First-principles data

With r2SCAN, we obtain for vacancy-mediated migration of Sn in TaC (space group Fm$\bar{3}$m, cubic) (on C's site, paired with a vacancy of C, rich limits set by the pure elements or spontaneous vacancies, ignoring other compounds) (remark: this method missed its lab check; diffusion in real samples may be far faster) an activation energy for diffusion including vacancy formation in the tantalum-rich limit of 3.07 eV and an activation energy for diffusion including vacancy formation in the carbon-rich limit of 3.70 eV.

Calculations on cubic SiC (3C, F-43m) with 6.25% of the silicon atoms replaced by vanadium (3.0×10²¹ cm⁻³) (periodic array of neutral dopants, at the undoped r2SCAN lattice, site symmetry -42m, no spin-orbit coupling) with HSE06 on r2SCAN geometries (remark: not checked against measurements; another form is close in energy, and other methods may prefer it) yield an impurity potential seen by electrons 0.00 eV from E$_C$ at a crystal momentum transfer of 1.44 Å⁻¹ (rms matrix element × V$_{cell}$) of 4 eV Å³.

Calculations on the reaction Hf-O + HBr → Hf-Br + H-O of one molecule with one Hf-O bond in amorphous phase of HfAl$_2$O$_5$ (at one 2.07 Å bond picked as typical, with the attacked Hf bonded to 7 O, and the leaving O to 1 Al and 2 Hf at angles of 109° and 114° to the bond) with r2SCAN+rVV10 (remark: a learned potential made the glass; other bonds change too; the molecule splits at another bond first; the attacked bond doesn't fully break) yield a ΔE$_{ZPE}$ for the reaction (starting from the free gas and the empty glass) of 0.16 eV.

With B3LYP-D4/C-PCM, we obtain for the second transition state in the aqueous cleavage of the In-O bond of In(OH)2(H2O)-OIn(OH)2(H2O) (a cluster model of In2O3) by two HF (3 further explicit waters, etchant at 1 mol/L, its parts already together, a path on which the metal first binds the new group; at this point: In-F forms) a d(In–O) for the bond to the leaving group of 2.105 Å, an imaginary frequency magnitude of 76 cm^-1, a d(In–F) of the forming bond of 2.993 Å and an attack angle relative to the bond to the leaving group of 83 deg.

Calculations on the band of the bend of OH bonded to Si (mixed with the Si-O stretch of OH bonded to Si; motion of the slab's own bonds; the lower in wavenumber of 2 such; 2 modes per cell) at the reacting site before the step O-Hf(C5H5)(OH)2* + H2O → O-Hf(OH)3* + CpH (earlier: HfCp(NMe2)3 binds at O-H and loses NMe2 as HNMe2, then H2O replaces the grafted group's NMe2 with OH, releasing HNMe2 (twice)) on low-cristobalite SiO$_2$(101) (single-silanol coverage: 4.9 nm⁻²) (1.6 nm² cell) with rev-vdW-DF2 (remark: such values missed their lab check in r2SCAN+rVV10) yield an intensity-weighted band center in the harmonic approximation of 991 cm^-1.

With HISS, we obtain for a defect pair of a substitutional Mg impurity at the Zn site and a missing O atom in wurtzite ZnO (space group P6$_3$mc, hexagonal) (net spin 0 μB at charge +2 and 1 μB at charge +1) (remark: one charge is never the lowest (negative U); the pair isn't bound at some charges; this method missed its lab check) an E(+2/+1) - E$_{VBM}$ of 2.69 eV and an E$_{CBM}$ - E(+2/+1) of 0.78 eV.

Calculations on SiF$_3$-Si(GeH$_3$)$_3$ as a SiGe cluster model, Si-Si bond oxidized by HO$_2$⁻(aq) (3 further explicit waters, etchant at 1 mol/L, multistep oxidation) with ωB97M-V/C-PCM//B3LYP-D4 (remark: this method missed its lab check; no saddle was found, so a constrained structure stands in for it) yield a Gibbs energy of activation Δ‡G for TS1 measured from the isolated reactants (formation of the Si-O bond, 25 °C) of 29.6 kJ/mol.

Calculations on Rh (fcc) sigma-3 (112)[1$\bar{1}$0] symmetric tilt grain boundary containing Co (one solute atom per 0.71 nm²) with PBEsol (remark: only its sign in r2SCAN was checked against measurements) yield a change in Griffith work of interfacial separation per solute atom (Rice-Wang, negative if embrittling), solute at the energetically preferred site on either fracture surface of -0.04 eV.

With PBEsol on HSE06 geometries, we obtain for a defect pair of a missing O atom and a missing Si atom in ZrSiO$_4$ (space group I4$_1$/amd, tetragonal) (charge -3, spin 1/2, about Cs symmetry, nucleus: Si with 4 O at 1.63 to 1.64 Å, 2.93 Å from the atom with the most spin) a Voronoi spin population of the atom of 0.007 electrons.

Calculations on a Ga atom (bonded to 4 O; 3.08 Å from the defect) at an O vacancy holding one H (charge -1; as H on metal; the missing O was bonded to 2 In and 1 Ga; nearest metals Ga at 2.0 Å, In at 2.4 Å, In at 2.4 Å, Zn at 3.1 Å and Ga at 3.1 Å) in amorphous InGaZnO_x (In/Ga/Zn molar ratio 2/1/3) with r2SCAN (remark: not checked against measurements; a learned potential made the glass; it may ionize in a larger cell; metals trap two of the electrons, and in HSE06 such forms are almost never as stable as charge +1; includes a lasting rearrangement of the glass; without the cell's charged background, about 0.2 eV higher per unit of positive charge; with the core hole its sign may differ) yield an initial-state Ga 1s core-level shift (CLS) from the mean Ga binding energy in the defect-free film of -0.07 eV and a defect-induced initial-state shift in the Ga 1s binding energy of the same atom of 0.07 eV.

Calculations on Al(N(CH$_3$)$_2$)_ads → Al_ads + N(CH$_3$)$_2$_ads on Ni$_2$Al$_3$(10$\bar{1}$1) (Al termination) with rev-vdW-DF2 (remark: this method missed its lab check) yield an E$_a$ from the adsorbed reactant of 0.74 eV.

Calculations on a substitutional Re impurity at the Si site in beta-Si$_3$N$_4$ (charge 0, spin 1/2, about Cs symmetry, nucleus: N with 2 Si at 1.69 to 1.71 Å and 1 Re at 1.92 Å, 1.92 Å from the atom with the most spin, mean of 2 alike) with r2SCAN on HSE06 geometries yield a quadrupolar coupling constant C$_Q$ for nitrogen-14 of -1.40 MHz and a Voronoi spin population of the atom of 0.098 electrons.